First-principles data

[ωB97M-V/SMD//B3LYP-D4] splitting in aqueous solution, by the F⁻ anion with the NH₄⁺ cation, of the Si–N bond in the Si(NHSiH₃)₂(OH)-NHSiH₃ cluster used to model silicon nitride, reactants plus 3 explicit H2O, preformed etchant complex conc. 1 M, associative mechanism (remark: this method missed its lab check; ωB97M-V's Si-N barriers are far below those from measured etch rates): gas-phase electronic contribution to the activation free energy at 25 °C = -69.6 kJ/mol, solvation part of ΔG_act (continuum model, T = 25 °C) = 48.5 kJ/mol, ΔZPE term of the free-energy barrier ΔG‡ at 25 °C = 5.5 kJ/mol, thermal enthalpy term in the activation free energy at 25 °C = -3.1 kJ/mol, −TΔS contribution to ΔG‡ at 25 °C = 63.1 kJ/mol
[HSE06] cubic In₂O₃, iridium atom occupying an indium lattice site, charge +3, spin 3/2, on the In site with 6 O at a mean 2.18 Å, about S6 symmetry, nucleus: In with 6 O at 2.12 to 2.26 Å, 6.12 Å from the atom with the most spin, mean of 6 alike (remark: the isotropic part lacks core polarization): A(¹¹⁵In) principal value (smallest in magnitude) = -1.87 MHz, A(¹¹⁵In) principal value (second largest in magnitude) = -2.17 MHz, A(¹¹⁵In) principal value (largest in magnitude) = -2.21 MHz
[r²SCAN with half a core hole] amorphous oxide with a metal composition of In:Ga:Zn = 10:1:1, O atom (neighbours In at 2.07 Å (which has 5 O), In at 2.19 Å (5 O), In at 2.19 Å (6 O)), pristine structure from quench run 5, 1 eV line broadening, absolute energy scale set by the measured peak of ZnO (remark: such values missed their lab check; a learned potential made the glass): onset energy of the oxygen K-edge NEXAFS spectrum at the 0.25 Mb level = 530.99 eV, O K-edge absorption centroid position in the 528–548 eV window = 538.06 eV, X-ray absorption peak energy Ep (O K edge, 1st of 4 peaks) = 532.9 eV, O K-edge photoabsorption peak location (no. 2 of 4) = 535.6 eV, O K-edge absorption peak energy (3rd of 4 peaks) = 538.7 eV, O K-edge XAS peak position (4th of 4 peaks) = 546.0 eV
[harmonic transition-state theory on RPBE//rev-vdW-DF2] the reaction Hf(cyclo[C(CH2)CHCHCHCH])(CH3O)(MeCp)(CH3)* → Hf(CH3O)(MeCp)(CH3)* + cyclo[C(CH2)CHCHCHCH]* on Hf/N-terminated HfN(100) (remark: the saddle has no imaginary mode on a rigid slab): log10 of the reverse rate coefficient in s⁻¹ per surface site at 300 °C, for unit coverages of the reacting species = 3.5
[ωB97M-V/SMD//B3LYP-D4] Ge(SiH₃)₃-H + H₂SO₅ reaction (aqueous Ge-H oxidation, cluster model of SiGe), concerted oxidation pathway, 3 extra explicit waters, 1 mol L⁻¹ pre-associated etchant (remark: this method missed its lab check; probably too high, as this functional overestimates saddles with a long O-O bond): electronic energy of the transition state relative to the separated reactants (Ge-O forms, H-O forms, Ge-H breaks, O-O breaks and 2 H transfers) = 85.4 kJ/mol
[HSE06] inverse spinel Zn₂SnO₄ (P4₁22), interstitial fluorine atom (remark: the guest may have taken a host atom's site): minimum F–Sn interatomic distance in charge state +2 = 2.12 Å, minimum F–Zn interatomic distance in charge state +1 = 2.13 Å
[HSE06] hexagonal La₂O₃, complex of a silicon atom occupying a lanthanum lattice site and a lanthanum-site vacancy, charge -1, spin 1/2, about C1 symmetry, nucleus: Si with 4 O at 1.63 to 1.68 Å and 1 La at 3.25 Å, part of the defect, 3.85 Å from the atom with the most spin (remark: this charge is never the stable one; the isotropic part lacks core polarization): weakest principal silicon-29 hyperfine coupling = -0.26 MHz, middle principal silicon-29 HFC value by magnitude = 0.46 MHz, largest-magnitude principal value of the ²⁹Si hyperfine tensor = 0.48 MHz
[LDA] rock-salt ZnO co-doped with 8.33 at.% Li and 8.33 at.% B (cation basis), stress-free, Zn₄₀Li₄B₄O₄₈ SQS supercell, one configuration (remark: the same calculation in HSE06 missed its lab check): computed bandgap energy (counting any defect levels) = 1.42 eV